Compound, Space group, Case, Theory, Remark, Result
monoclinic BeCd4Te5, Cm, "point defect Se_Te (next to 1 Be), sublattice concentration 1/15", DFT (r2SCAN), -, cell parameter a 7.774 Å; lattice parameter b 22.47 Å; unit-cell parameter c 4.460 Å; mean distance between the dopant and the closest atom 2.236 Å; volume change per atom -1.398 %
WMo3, P2/m, -, hybrid DFT (HSE06), -, electronic density of states near the Fermi level (within about 0.4 eV) 0.444 states/eV per atom
Ga-III, -, "(110) surface plane, 10.0 Å thick film", MVS, doubtful, electronic density of states near the Fermi level (within about 0.2 eV) 0.502 states/eV per atom
Sr2In2Al, C2/m, "(001) surface, 10.5 Å film", DFT (r2SCAN), -, electronic density of states near the Fermi level (within about 0.2 eV) 0.497 states/eV per atom
Ca2Pt3Zn, R-3m, "neutral O interstitial, 24-atom cell", SOGGA11, -, electronic density of states near the Fermi level (within about 0.4 eV) 0.358 states/eV per atom
orthorhombic CdZn3S3Se, Amm2, "neutral point defect V_S (next to 1 Cd and 3 Zn), 32 atoms per supercell", hybrid DFT (HSE06), -, theoretical largest spacing between adjacent energy levels near the Fermi level 2.421 eV; theoretical highest occupied to lowest unoccupied eigenvalue gap 2.421 eV
orthorhombic SnGeTe3, Ima2, "(010) surface plane, 18.9 Å thick film", DFT (LDA), doubtful, electronic density of states near the Fermi level (within about 0.2 eV) 0.208 states/eV per atom
triclinic In3Ga3NP4As, P1, -, PET-OMAD-S (machine-learned potential), -, formation energy -0.24 eV/atom